Simulation summary

Compound	System	Theory	Remark	Result
a-InGaZnO₄ (6.9 OH/nm²)	band of the Si-O stretch of O bonded to Ga and Si (one mode per cell) at the reacting site after the step O-SiH2(NHtBu)* + H2O → O-SiH2(OH)* + tBuNH2 (earlier: SiH2(NHtBu)2 binds at O-H and loses NHtBu as tBuNH2), 1.2 nm² surface cell	DFT (PBEsol)	not checked against measurements; one small patch, and a learned potential made the glass; the product may have lower forms; rough, from few k-points	IR intensity per cell summed over both in-plane directions 220 km/mol
a-SiO₂ (4.1 OH/nm²)	band of the umbrella of CH3 bonded to N (2 modes per cell) at the reacting site before the step O-H* + (O)2Hf(C5H5)(NMe2)* → (O)3Hf(C5H5)* + HNMe2 (earlier: HfCp(NMe2)3 binds at O-H and loses NMe2 as HNMe2, then the grafted group loses NMe2 as HNMe2 to another O-H), 1.5 nm² surface cell	DFT (PBEsol)	not checked against measurements; one small patch, and a learned potential made the glass	IR intensity per cell with the field normal to the surface 0.0 km/mol
hydroxylated monoclinic HfO2(001), with 7.6 bridging OH per nm²	band of the Hf-Cl stretch of Cl bonded to two Hf (one mode per cell) at the reacting site after the step O-H* + HfCl4 → O-HfCl3* + HCl, 1.1 nm² cell	rev-vdW-DF2	not checked against measurements; the product may have lower forms; less sure, as it couples to atoms that were held	IR intensity per cell with the field normal to the surface 8.5 km/mol
(2×1) reconstruction of clean Si(001)	band of the bend of SiH bonded to C and two Si (mixed with the C-Si stretch of SiH2 bonded to C and Si; skeletal bend at C bonded to four Si; the highest in wavenumber of 3 such; one mode per cell) at the reacting site after the step Si2H6(g) → Si2H5* + H* (at the two atoms of one dimer (bare Si and bare C)), 2.4 nm² surface cell	DFT (PBEsol)	not checked against measurements; the product may have lower forms	IR intensity per cell with the field normal to the surface 11 km/mol
β-Si₃N₄(0001) (NH₂: 6.0 nm⁻², NH: 6.0 nm⁻²)	band of the scissor of NH2 bonded to Si (2 modes per cell) at the reacting site after the step N-H* + Mo(NtBu)2(NMe2)2 → N-Mo(NtBu)2(NMe2)* + HNMe2, 1.5 nm² surface cell	DFT (PBEsol)	not checked against measurements; the product may have lower forms	IR intensity per cell with the field normal to the surface 34 km/mol
bare Rh(111)	band of the antisymmetric deformation of CH3 bonded to Al (mixed with the antisymmetric deformation of CH3 bonded to Al and Rh; 2 modes per cell) at the reacting site before the step Cl* + AlMe2* → AlMe2Cl (earlier: AlMe2Cl monomer dissociates at its bond to Cl), 1.0 nm² cell	DFT (PBEsol)	not checked against measurements	IR intensity per cell with the field normal to the surface 0.0 km/mol
diamond(111), with one H on each top C atom	band of the skeletal bend at N bonded to two C and Hf (mixed with the skeletal bend at Hf bonded to C and three N; symmetric Hf-N stretch of N bonded to two C and Hf; one mode per cell) at the reacting site after the step C-H* + Hf(NMe2)4 → C-Hf(NMe2)3* + HNMe2, 0.9 nm² cell	DFT (PBEsol)	not checked against measurements; the product may have lower forms; rough, from few k-points	IR intensity per cell summed over both in-plane directions 0.0 km/mol
clean Si₀.₂₅Ge₀.₇₅(001) with the 2×1 reconstruction	band of the symmetric As-H stretch of AsH2 bonded to Si (one mode per cell) at the reacting site after the step AsH3(g) → AsH2* + H* (at the two atoms of one dimer (bare Si and bare Si)), 2.5 nm² surface cell	rev-vdW-DF2	not checked against measurements; the product may have lower forms	IR intensity per cell with the field normal to the surface 0.0 km/mol
bare Ru(0001)	band of the in-plane vibration of H bonded to three Ru (mixed with the bend of CH bonded to two C and Ru; the lower in wavenumber of 2 such; 2 modes per cell) at the reacting site before the step C5H5* + H* → CpH (earlier: CpH dissociates at a bond to H), 1.0 nm² cell	DFT (PBEsol)	not checked against measurements	IR intensity per cell with the field normal to the surface 0.0 km/mol
otherwise H-terminated Ge(110)	band of the Ge-H stretch of GeH bonded to three Ge (one mode per cell) beside the reacting site before the step SiH2Cl2(g) → SiHCl2* + H* (at two bonded surface atoms (bare Ge and bare Ge)), 1.4 nm² surface cell	r²SCAN+rVV10	not checked against measurements	IR intensity per cell with the field normal to the surface 17 km/mol
hydroxylated α-Al₂O₃(0001) slab bearing 15.3 bridging OH per square nanometer of surface	band of the bend of CH bonded to two C (mixed with the C-C stretch of CH bonded to two C; the highest in wavenumber of 9 such; one mode per cell) at the reacting site after the step O-H* + SiPh(OMe)3 → O-SiPh(OMe)2* + MeOH, 1.4 nm² surface cell	DFT (PBEsol)	not checked against measurements; the product may have lower forms	IR intensity per cell with the field normal to the surface 0.4 km/mol
bare Al(111)	band of the rock of CH3 bonded to N (mixed with the umbrella of CH3 bonded to Si; the highest in wavenumber of 3 such; one mode per cell) at the reacting site after the step SiMe3* → SiMe2* + Me* (earlier: SiMe3(NMe2) dissociates at its bond to NMe2), 1.1 nm² cell	DFT (PBEsol)	not checked against measurements; the product may have lower forms	IR intensity per cell with the field normal to the surface 0.5 km/mol